Q: What does r2SCAN give for orthorhombic V6FeRh in Cmmm?
A: The colour CIELAB (L*) is 83, the colour CIELAB (a*) is 1, the colour CIELAB (b*) is 6 and the colour CIELAB (C*) is 6.

Q: What does r2SCAN give for cubic PtAgZn2 in Fm-3m?
A: The colour CIELAB (L*) is 92, the colour CIELAB (a*) is -2, the colour CIELAB (b*) is 28 and the colour CIELAB (C*) is 28.

Task: estimate the r2SCAN result for Y2Pt5Cu5 in Pmmm.
Answer: colour CIELAB (L*) 83, colour CIELAB (a*) 0.00, colour CIELAB (b*) 0.00 and colour CIELAB (C*) 0.00

Q: What does r2SCAN+U give for quadruple perovskite Cu3CdFe4O12?
A: The colour CIELAB (L*) is 58, the colour CIELAB (a*) is 5, the colour CIELAB (b*) is -6 and the colour CIELAB (C*) is 8.

Task: estimate the r2SCAN result for Sc6AuC4 in Cmcm.
Answer: colour CIELAB (L*) 73, colour CIELAB (a*) -2, colour CIELAB (b*) 2 and colour CIELAB (C*) 3

Task: estimate the r2SCAN result for cubic Laves phase YbAl2.
Answer: colour CIELAB (L*) 80, colour CIELAB (a*) 0.00, colour CIELAB (b*) -6 and colour CIELAB (C*) 6

Q: What does r2SCAN give for orthorhombic NbVMn2 in Pmma?
A: The colour CIELAB (L*) is 76, the colour CIELAB (a*) is 1, the colour CIELAB (b*) is -1 and the colour CIELAB (C*) is 2.

Q: What does r2SCAN+U give for cubic SrAmHfTiO6 in F-43m?
A: The colour CIELAB (L*) is 45, the colour CIELAB (a*) is -2, the colour CIELAB (b*) is -7 and the colour CIELAB (C*) is 7.

Task: estimate the r2SCAN result for rhombohedral BaPd2PtIn4 in R-3m.
Answer: colour CIELAB (L*) 78, colour CIELAB (a*) 7, colour CIELAB (b*) 18 and colour CIELAB (C*) 19

Task: estimate the r2SCAN result for monoclinic Mg2ZnAl2 in C2/c.
Answer: colour CIELAB (L*) 91, colour CIELAB (a*) 0.00, colour CIELAB (b*) -1 and colour CIELAB (C*) 1

Task: estimate the r2SCAN result for orthorhombic PtSi in Pnma.
Answer: colour CIELAB (L*) 70, colour CIELAB (a*) 0.00, colour CIELAB (b*) -3 and colour CIELAB (C*) 3

Q: What does r2SCAN give for ScNi2Pd in P4/mmm?
A: The colour CIELAB (L*) is 82, the colour CIELAB (a*) is -1, the colour CIELAB (b*) is 1 and the colour CIELAB (C*) is 1.

Q: What does r2SCAN give for tetragonal La2PtAu3Sn4 in P-4m2?
A: The colour CIELAB (L*) is 79, the colour CIELAB (a*) is 0.00, the colour CIELAB (b*) is 4 and the colour CIELAB (C*) is 4.

Task: estimate the r2SCAN+rVV10 result for monoclinic Y6InGe2Se3 in C2/m.
Answer: colour CIELAB (L*) 67, colour CIELAB (a*) 0.00, colour CIELAB (b*) 5 and colour CIELAB (C*) 5

Task: estimate the r2SCAN result for LaPd2Al2 in I4/mmm.
Answer: colour CIELAB (L*) 83, colour CIELAB (a*) -1, colour CIELAB (b*) 17 and colour CIELAB (C*) 17

Task: estimate the r2SCAN result for La2PdAl2 in C2/m.
Answer: colour CIELAB (L*) 81, colour CIELAB (a*) -1, colour CIELAB (b*) 1 and colour CIELAB (C*) 1

Task: estimate the r2SCAN result for Mg6Cu16Si7-type Nb6Ni16Ge7.
Answer: colour CIELAB (L*) 80, colour CIELAB (a*) 0.00, colour CIELAB (b*) 3 and colour CIELAB (C*) 3

Q: What does r2SCAN give for monoclinic Y2Pt2In3 in C2/m?
A: The colour CIELAB (L*) is 78, the colour CIELAB (a*) is 0.00, the colour CIELAB (b*) is 6 and the colour CIELAB (C*) is 6.

Q: What does r2SCAN give for monoclinic Y2B5 in P21/c?
A: The colour CIELAB (L*) is 71, the colour CIELAB (a*) is 0.00, the colour CIELAB (b*) is 2 and the colour CIELAB (C*) is 2.

Task: estimate the r2SCAN result for tetragonal HfRu4Sn3 in I4/mmm.
Answer: colour CIELAB (L*) 75, colour CIELAB (a*) -1, colour CIELAB (b*) 2 and colour CIELAB (C*) 2

Task: estimate the r2SCAN result for monoclinic CaPtSn4 in P21/m.
Answer: colour CIELAB (L*) 85, colour CIELAB (a*) 0.00, colour CIELAB (b*) 3 and colour CIELAB (C*) 3

Task: estimate the r2SCAN result for MgZr2Ru5Si2 in P4/mbm.
Answer: colour CIELAB (L*) 77, colour CIELAB (a*) -1, colour CIELAB (b*) 1 and colour CIELAB (C*) 1

Q: What does r2SCAN give for tetragonal NbCoSi in P4/nmm?
A: The colour CIELAB (L*) is 77, the colour CIELAB (a*) is 2, the colour CIELAB (b*) is 3 and the colour CIELAB (C*) is 3.

Task: estimate the r2SCAN result for tetragonal Y2Pd4P3 in I-4m2.
Answer: colour CIELAB (L*) 73, colour CIELAB (a*) 0.00, colour CIELAB (b*) 3 and colour CIELAB (C*) 3

Q: What does r2SCAN give for orthorhombic AuInSn2 in Cmcm?
A: The colour CIELAB (L*) is 91, the colour CIELAB (a*) is 0.00, the colour CIELAB (b*) is 0.00 and the colour CIELAB (C*) is 0.00.

Task: estimate the r2SCAN+rVV10 result for CaBi4 in C2/c.
Answer: colour CIELAB (L*) 84, colour CIELAB (a*) 0.00, colour CIELAB (b*) 0.00 and colour CIELAB (C*) 0.00

Q: What does r2SCAN give for W2GaSi3 in P4mm?
A: The colour CIELAB (L*) is 72, the colour CIELAB (a*) is -4, the colour CIELAB (b*) is -4 and the colour CIELAB (C*) is 5.

Task: estimate the r2SCAN result for NbNi5Cu2 in I4/mmm.
Answer: colour CIELAB (L*) 84, colour CIELAB (a*) 0.00, colour CIELAB (b*) 2 and colour CIELAB (C*) 2

Task: estimate the r2SCAN+U result for cubic Sr2FeSnO6 in Fm-3m.
Answer: colour CIELAB (L*) 34, colour CIELAB (a*) -3, colour CIELAB (b*) -13 and colour CIELAB (C*) 14

Q: What does r2SCAN give for orthorhombic LuB2C in Pbam?
A: The colour CIELAB (L*) is 67, the colour CIELAB (a*) is 6, the colour CIELAB (b*) is 10 and the colour CIELAB (C*) is 12.

Q: What does r2SCAN give for monoclinic FeHC5O4 in C2/m?
A: The colour CIELAB (L*) is 42, the colour CIELAB (a*) is -1, the colour CIELAB (b*) is -3 and the colour CIELAB (C*) is 3.

Q: What does r2SCAN+rVV10 give for Y6Ge2SbTe3 in C2/m?
A: The colour CIELAB (L*) is 66, the colour CIELAB (a*) is 1, the colour CIELAB (b*) is 3 and the colour CIELAB (C*) is 3.